Computed values

r2SCAN run on Ti2AuC in R-3m finished: plasma frequency = 3.75 eV, rms Fermi velocity = 3.17 ×10⁵ m/s, resistivity times mean free path = 12.3 ×10⁻¹⁶ Ω m², lowest plasma frequency = 2.72 eV, highest plasma frequency = 4.17 eV, resistivity times mean free path along best axis = 9.88 ×10⁻¹⁶ Ω m²
r2SCAN run on Rb3Ag(SeO4)2 in P-3m1 finished: field gradient Vzz (Ag) = -0.62 ×10²¹ V/m², field gradient's asymmetry (Ag) = 0.00, field gradient Vzz (Se) = -3.17 ×10²¹ V/m², field gradient's asymmetry (Se) = 0.00